First-principles data

YScSi2 (Amm2) by DFT (PBEsol) → average DOS within approximately ±0.2 eV of the Fermi level 0.546 states/eV per atom, mean Fermi velocity ⟨v$_{F}$⟩ 4.117 10⁵ m/s
trigonal ordered Cd$_{0.25}$Zn$_{0.75}$S$_{0.75}$Te$_{0.25}$ (P3m1, no. 156), uniaxial strain ∥ [1$\bar{1}$00]: +1.5%, transverse dimensions constant by PET-MAD-S 1.6 (machine-learned potential) → strain energy per atom 1.463 meV atom⁻¹, uniaxial normal stress (compression negative) 1.358 GPa
orthorhombic NiTe$_{5}$ (Cmmm, no. 65), pressure: 1.5 GPa by DFT (LDA) → cell volume per atom 27 Å^3/atom
PbTiO3 (R3m), on the lattice of PbHfO3 by HSE12s → computed energy band gap 4.2 eV